First-principles data

H/Si(111) surface, H-covered everywhere but the reaction site, reaction GaCl3(g) → GaCl2* + Cl* (dissociative adsorption) at two neighbouring top atoms (bare Si and bare Si), 1.15 nm² cell; RPBE//r²SCAN+rVV10 (remark: not checked against measurements); reaction energy (from the separated reactants to the product) -2.26 eV
an adatom of Zr on free-standing monolayer 1T-ZrSe2; rev-vdW-DF2 (remark: such values missed their lab check); transition level above valence band (+1/0) 0.14 eV; transition level below conduction band (+1/0) 0.32 eV; transition level relative to the vacuum level (+1/0) -5.62 eV; transition level above valence band (0/-1) 0.44 eV; transition level below conduction band (0/-1) 0.01 eV; transition level relative to the vacuum level (0/-1) -5.32 eV
rock-salt MgO, substitutional osmium impurity at the magnesium site (OsMg), in its lowest form at each charge; HSE06 (remark: the supercell may bias an open shell's anisotropy; not checked against measurements); slope of the formation energy with tensile biaxial strain in the (001) plane (charge +2, Fermi level at the valence band top, minimum over orientations) -84 meV/%; slope of the formation energy with tensile biaxial strain in the (001) plane (charge +2, Fermi level at the valence band top, maximum over orientations) -68 meV/%; slope of the formation energy with tensile strain under uniaxial stress along [110] (charge +2, Fermi level at the valence band top, minimum over orientations) -40 meV/%; slope of the formation energy with tensile strain under uniaxial stress along [110] (charge +2, Fermi level at the valence band top, maximum over orientations) -32 meV/%
Ga dangling bond with two As and one O back-bond near the Al2O3/cation-terminated In0.5Ga0.5As(001) interface, 0.4 Å into the In0.5Ga0.5As from interface 1, the upper cation-terminated (001) face of In0.5Ga0.5As against Al2O3; TASK (remark: one site in one model; the same calculation in HSE06 failed its lab check on Si and SiC); transition level above valence band of In0.5Ga0.5As (+1/0) 0.64 eV
the reaction OH* → H* + O* on Mo(110); r²SCAN+rVV10//rev-vdW-DF2 (remark: not checked against measurements); reaction energy (each species adsorbed separately) -1.17 eV
orthorhombic NiPd2Te2 [Ibam], r2SCAN structure, axes c < a < b; r²SCAN + SOC + Boltzmann transport with a constant mean free path (remark: not checked against measurements); transverse orbital magnetoresistance Δρ/ρ (averaged over three axes, with field times mean free path at 100 T nm) 3.8 %; transverse orbital magnetoresistance Δρ/ρ (averaged over three axes, with field times mean free path at 1000 T nm) 73 %; longitudinal orbital magnetoresistance Δρ/ρ (averaged over three axes, with field times mean free path at 100 T nm) 1.4 %; longitudinal orbital magnetoresistance Δρ/ρ (averaged over three axes, with field times mean free path at 1000 T nm) 26 %
the gas-phase dissociation SiPh(OMe)⁺ → SiPh⁺ + OCH3; ωB97M-V//ωB97X-D3(BJ) (remark: not checked against measurements); dissociation energy at 0 K 3.34 eV
amorphous Ru70Ta30 with an Ru vacancy, mean over sites; RPBE on r²SCAN geometries (remark: not checked against measurements; a learned potential made the glass; sites were chosen for an easy hop of the host's atom); barrier for a neighbouring Ru atom to hop in 0.40 eV